Crystal; Symmetry; System; Theory; Minimum Ce–Si interatomic distance in charge state +1 [angstrom]; Ce off-site displacement, q = +1 [angstrom]; Minimum Ce–Si interatomic distance in charge state 0 [angstrom]; Ce off-site displacement, q = 0 [angstrom]; Minimum Ce–Si interatomic distance in charge state -1 [angstrom]; Ce off-site displacement, q = -1 [angstrom]
ordered Ge0.25Si0.75; No. 115; Ce(Si) defect, chemically ordered alloy, 2g lattice site, coordination shell of 2 Si and 2 Ge with mean radius 2.38 Å; DD-RSH-CAM; 2.78; 1.07; 2.79; 1.11; 2.82; 1.12